Formula	Case	Functional	Shortest Si-Ti bond length between adsorbate and surface [Å]
N(SiH3)3 on a clean Ti(0001) surface	coverage 0.84 per nm², reacted: split into Si3NH3 (on Ti) and 6 × H (on Ti), 6 Si-H bonds opened	vdW-DF2	2.52